SnSi<sub>11</sub> in P-4m2 was studied in TPSS, where its CBM effective mass equals 0.28 m₀.
MgLaAlPb<sub>2</sub> in P3m1 was studied in WC, where its formation energy equals -0.27 eV/atom.